First-principles data

## KBiGeS4 in P21/c, monoclinic
r²SCAN results
crystallographic density D_x: 3.91 g/cm³
decomposition energy ΔE_d (compound minus competing phases): -12 meV per atom
E_coh: 3.42 eV/atom
measured: KBiGeS4 (monoclinic): density = 4.045 g/cm³ (calculated from X-ray cell)